DFT results

formula	symmetry	case	functional	result
MgHf3Pd4	P4/mmm	neutral Hf vacancy (site 3 of 3), 32-atom cell	optB86b-vdW	DOS near EF (about ±0.4 eV) 0.726 states/eV per atom
Li2Na2O4Zr	C2/m, No. 12	-	HSE06 hybrid DFT	length of lattice vector a 11.01 Å; lattice parameter b 3.223 Å; c 7.761 Å; density ρ 3.284 g cm⁻³; average nearest-neighbor distance 2.049 Å; ∠(a, c) of the conventional cell 127.8 deg
InAlS2	I4/mcm	-	PET-MAD-S 1.6 (machine-learned potential)	shear modulus (VRH average) 22.80 GPa; Young's modulus (Voigt–Reuss–Hill average) 57.33 GPa; single-crystal elastic constant C11 70.48 GPa; single-crystal elastic constant C12 27.73 GPa; single-crystal elastic constant C13 8.95 GPa; single-crystal elastic constant C33 126.9 GPa
TaTiW	P3m1, No. 156	-	HSE06 hybrid DFT	DOS near EF (about ±0.2 eV) 0.708 states/eV per atom; average Fermi velocity 4.275 10⁵ m/s